First-principles data

Formula; Symmetry; Functional; Formation energy [eV/atom]
monoclinic Pd2Cu3Zn; C2/m, No. 12; r²SCAN; -0.21
hexagonal RaTiSi3O9; P-6c2, No. 188; r²SCAN; -3.19
tetragonal Pd9Cu2Bi; P4/mmm, No. 123; r²SCAN; -0.11
rhombohedral RbCeBe2Cl8; R-3, No. 148; r2SCAN+U; -2.08
monoclinic CsCoUSe3; P2_1/m, No. 11; r2SCAN+rVV10; -1.23
tetragonal CuCrAsO6; P4_2nm, No. 102; r2SCAN+U; -1.39
rhombohedral Sr2MgIr; R3m, No. 160; r2SCAN+rVV10; -0.16
Ba2TeS4; P21/m; r2SCAN+rVV10; -1.42
rhombohedral Cd4CrPaO8; R3m, No. 160; r2SCAN+U; -1.98
orthorhombic CsSi3As3; Pbam, No. 55; r2SCAN+rVV10; -0.34
monoclinic MnGaPa2O8; C2/m, No. 12; r²SCAN; -3.00
monoclinic Sc3Co2Ge4; C2/m, No. 12; r²SCAN; -0.67